| compound | space group | method | enthalpy of mixing ΔH_mix from the R3 end members NaScTi₂O₆ and NaScSn₂O₆ [meV/atom] |
|---|---|---|---|
| rhombohedral Sn₃TiSc₂Na₂O₁₂ | R3, #146 | r2SCAN | 2.602 |